- La3AlC (Pm-3m), on the lattice of La3AlO: LDA density of states within about 0.2 eV of the Fermi level 0.814 states/eV per atom
- intermetallic Mg2LaCu2 (I4/mmm): vdW-DF-cx density of states within about 0.2 eV of the Fermi level 0.667 states/eV per atom
- MnP-type WP, under uniaxial strain of -1% in the [100] direction: r2SCAN+SOC density of states within about 0.2 eV of the Fermi level 0.374 states/eV per atom, energy relative to the unstrained cell 1.157 meV/atom, uniaxial stress, positive in tension -2.549 GPa
- intermetallic PtAl (P3m1): r²SCAN density of states within about 0.2 eV of the Fermi level 0.347 states/eV per atom, Drude plasma energy (mean over directions) 4.793 eV, Drude plasma energy (in the basal plane) 5.019 eV, Drude plasma energy (along c) 4.307 eV, resistivity times mean free path, ρλ (mean over directions) 14.75 10⁻¹⁶ Ω m², resistivity times mean free path, ρλ (in the basal plane) 13.05 10⁻¹⁶ Ω m²
- intermetallic Y2Co2RhSn (C2/m): GGA-PBEsol density of states within about 0.2 eV of the Fermi level 0.955 states/eV per atom, spin polarisation near the Fermi level -31.62 %, shear modulus (Hill average) 45.86 GPa, Young's modulus (Hill average) 122.8 GPa, largest spin moment on one atom 0.392 μB, Poisson's ratio (Hill average) 0.338
- intermetallic MnAu5 (Cmmm): GGA-PBEsol density of states within about 0.2 eV of the Fermi level 0.372 states/eV per atom, spin polarisation near the Fermi level -25.41 %, shear modulus (Hill average) 30.26 GPa, Young's modulus (Hill average) 85.49 GPa, largest spin moment on one atom 4.114 μB, Poisson's ratio (Hill average) 0.412
- SrMgAg2In2 (P-3m1), +4.5% shear strain between [1-100] and [0001]: LDA density of states within about 0.2 eV of the Fermi level 0.423 states/eV per atom, energy relative to the unstrained cell 2.704 meV/atom, shear stress 0.859 GPa
- intermetallic Fe5Ga (Cmmm), ε_biax = +1.6% in the (001) plane, all other strains zero: r²SCAN density of states within about 0.2 eV of the Fermi level 0.503 states/eV per atom, spin polarisation near the Fermi level -33.49 %, largest spin moment on one atom 2.867 μB, energy relative to the unstrained cell 6.335 meV/atom, mean in-plane stress, positive in tension 5.171 GPa
- intermetallic SrNiAuZn2 (Cmcm): AM05 (remark: doubtful) density of states within about 0.2 eV of the Fermi level 0.533 states/eV per atom
- lanthanum aluminum oxide La3AlO (Pm-3m), +1.12% [110]/[001] shear strain: PBEsol+D3(BJ) density of states within about 0.2 eV of the Fermi level 0.566 states/eV per atom, energy relative to the unstrained cell 0.365 meV/atom, shear stress 0.424 GPa
- intermetallic AgAl5 (P4/mmm): r²SCAN density of states within about 0.2 eV of the Fermi level 0.342 states/eV per atom, Drude plasma energy (mean over directions) 9.580 eV, Drude plasma energy (in the basal plane) 10.52 eV, Drude plasma energy (along c) 7.364 eV, resistivity times mean free path, ρλ (mean over directions) 7.128 10⁻¹⁶ Ω m², resistivity times mean free path, ρλ (in the basal plane) 6.039 10⁻¹⁶ Ω m²
- ZrTi3Cu4 (P4mm): GGA-PBEsol density of states within about 0.2 eV of the Fermi level 0.625 states/eV per atom, shear modulus (Hill average) 62.26 GPa, Young's modulus (Hill average) 162.7 GPa, elastic constant C11 234.8 GPa, elastic constant C12 66.66 GPa, elastic constant C13 116.0 GPa
- intermetallic CaScTaIr2 (I-4m2): rSCAN density of states within about 0.2 eV of the Fermi level 0.676 states/eV per atom
- intermetallic ZrTiPt (I4mm): HISS+SOC density of states within about 0.2 eV of the Fermi level 0.427 states/eV per atom, mean Fermi velocity 6.344 10⁵ m/s
- hcp Au: r²SCAN density of states within about 0.2 eV of the Fermi level 0.278 states/eV per atom, mean Fermi velocity 14.00 10⁵ m/s
- intermetallic Co7In (Fm-3m): TM density of states within about 0.2 eV of the Fermi level 0.868 states/eV per atom, spin polarisation near the Fermi level -55.46 %, largest spin moment on one atom 1.697 μB